Calculated properties

IGZO (space group P2/m, #10), aluminum-vacancy pair (Al_Zn–Vac_Zn), cation-ordered cell, M = 1 μB at charge 0, M = 0 μB at charge -1; HISS (remark: one charge is never the lowest (negative U)); mass-weighted displacement ΔQ between charge states 0 and -1: 3.98 amu^½ Å; maximum atomic displacement between charge states 0 and -1: 0.27 Å
Mo(110) slab with a p(2×1) array of O adatoms in threefold-coordinated hollows (½ monolayer), Cl atom (bonded to Hf, and to 2 Mo of the surface) of intact adsorbed HfCp2Cl2, at a coverage of 0.89/nm²; PBEsol ΔSCF on r2SCAN+rVV10 geometries (remark: its lab check passed, but had no case like this); EB(Cl 2p3/2) (EF = 0, calibrated to one experimental line): 199.01 eV
magnesia, aluminum-titanium pair (Al_Mg–Ti_Mg), charge +1, spin 1, about C2v symmetry, nucleus: Ti with 6 O at 2.14 to 2.17 Å, part of the defect and with the most spin; hybrid DFT (HSE06) (remark: transition-metal guests' couplings missed their lab check; the orbital term is left out, and may be large); A_dip(⁴⁷Ti) (A∥ = A_iso + 2A_dip): -6.09 MHz
rhenium-doped 2H-MoS2 (P63/mmc) at a doping level of 5.8×10²⁰ atoms/cm³ (3.12% Mo-site substitution), bulk layered structure, periodically repeated neutral impurities, r2SCAN+rVV10 lattice of the pure host, spin-orbit coupling not included; r2SCAN on r2SCAN+rVV10 geometries (remark: the same calculation in HSE06 missed its lab check); optical effective mass along the c axis (undoped host, rigid bands, same electron concentration): 0.884 m_0; m*_opt ⊥ c (undoped host, rigid bands, same n): 0.637 m_0
gallium(III) nitride, indium-nitrogen pair (In_Ga–N_i), M_tot = 1 μ_B at q = +2, M_tot = 2 μ_B at q = +1; HSE06 + one-dimensional multiphonon theory (remark: the pair isn't bound at some charges; other routes probably dominate; such values missed their lab check badly, and real capture can be far faster); electron capture cross section by direct multiphonon emission at 300 K for the defect in charge state +2: 4.1e-22 cm²; electron capture cross section by direct multiphonon emission at 150 K for the defect in charge state +2: 1.5e-23 cm²; electron capture cross section by direct multiphonon emission at 450 K for the defect in charge state +2: 7.6e-21 cm²; Cn (300 K, direct multiphonon capture, defect charge q = +2 before capture): 1.1e-14 cm³/s; Eσ for electron capture near 300 K, initial charge state q = +2: 0.17 eV
ZnO (space group P63mc), Zn vacancy at the threading screw (c-type) dislocation, Burgers vector [0001], line along [0001], lowest core structure found, one defect per 10.4 Å of line; DFT (r2SCAN) (remark: this method missed its lab check in Si); defect–dislocation binding energy at midgap EF, q = 0 at the core and q = -2 in the bulk, positive for attraction: 2.77 eV; segregation energy to the dislocation for charge state 0, sign chosen so that positive means attraction: 3.29 eV; segregation energy to the dislocation for charge state -1, sign chosen so that positive means attraction: 2.54 eV; segregation energy to the dislocation for charge state -2, sign chosen so that positive means attraction: 1.86 eV
hydroxylated α-Al2O3(1-102), with 4.1 terminal OH and 4.1 bridging OH per nm², after replacing 5.8 OH per nm² by Cl, reaction OH(surface) + HCl(g) → Cl(surface) + H2O(g), 1.22 nm² cell; r2SCAN+rVV10 (remark: not checked against measurements; a rebuilt layer, which a real surface needn't reach; the starting surface has a lower form); ΔEr averaged over the coverage interval starting at 2.5 nm⁻² and ending at this coverage: 0.40 eV
Nb4N3 (space group I4/mmm, #139), niobium-site palladium, most stable of the symmetry-inequivalent sites; PBEsol on r2SCAN geometries (remark: not checked against measurements); solution energy of Pd relative to bulk Pd and bulk Nb: 2.85 eV
diamond cubic Si (space group Fd-3m), N on Si's site next to Zn on Si's site, net spin 1 μB at charge 0 and 0 μB at charge -1; HISS (remark: this method missed its lab check); (-1/0) acceptor level above the valence band: 0.36 eV; (-1/0) acceptor level below the conduction band: 1.06 eV
HCOOH adsorbed on Ru(10-15) precovered with 1.2 dmbd per nm², 1.69 nm² cell, dmbd: 2,3-dimethylbutadiene; rev-vdW-DF2 (remark: this method missed its lab check on clean surfaces; an adsorbed state may be short-lived); adsorption energy (negative values indicate binding): -1.33 eV
Cl adsorbed on clean Rh(111), coverage 12.1 nm⁻², periodic surface cell, 0.75 nm² in area; r2SCAN+rVV10 (remark: a rebuilt layer, which a real surface needn't reach; r2SCAN+rVV10's magnetism here may be an artefact); mean q_Bader(Rh) before modification, lifted surface Rh bonded to 5 added Cl atoms: -0.05 e; average Bader charge after modification on lifted surface Rh bonded to 5 added Cl: 1.00 e
β-silicon nitride (space group P63/m, #176), carbon-titanium pair (C_Si–Ti_Si), charge -3, spin 1/2, about C1 symmetry, nucleus: Ti with 4 N at 1.91 to 2.07 Å, part of the defect and with the most spin; hybrid DFT (HSE06) (remark: not checked against measurements; the sign means little, as η is near 1); quadrupole coupling constant eQV_zz/h for titanium-47: 30.5 MHz; η: 0.91
Cu migration along the fcc Al Σ11 (332)[1-10] symmetric tilt GB; DFT (PBEsol) (remark: the same calculation in r2SCAN missed its lab check); segregation energy relative to the most stable site in bulk Al (negative = favourable): -0.50 eV
Ir(C2H4)2Cp adsorbed on Ir(211) precovered with 7.7 CO per nm², slab area 1.82 × 10⁻¹⁴ cm² per cell; optB88-vdW//rev-vdW-DF2 (remark: the same calculation in rev-vdW-DF2 missed its lab check on clean surfaces); formation energy (against Ir(C2H4)2Cp(g)): -1.74 eV
atomic H coadsorbed with a pre-existing O adlayer (11.7 atoms nm⁻²) on Si-terminated NbSi2(10-12), slab area 1.53 × 10⁻¹⁴ cm² per cell; optB88-vdW//rev-vdW-DF2 (remark: the same calculation in rev-vdW-DF2 missed its lab check on clean surfaces; the surface itself rearranges; the layer has a lower arrangement that the search missed; may include a further rebuilding of the surface); formation energy relative to H2(g): -0.19 eV; adsorption energy difference from the bare surface (positive if weaker): 0.23 eV
TiSi (space group Pnma), randomly placed Si vacancies, 6.2 per 100 lattice sites, or 12% of the Si sites, begun with parallel moments, atoms at rest, averaged over directions; PBEsol + Kubo-Greenwood (remark: may be somewhat high, as the method gives the perfect crystal a resistivity too; the host has few or slow carriers, so it may be off severalfold; relaxed without spin); spin-up residual resistivity (spin parallel to the initial moments): 310 micro-ohm cm; residual resistivity ρ_↓ of the spin channel antiparallel to the initial magnetic moments: 320 micro-ohm cm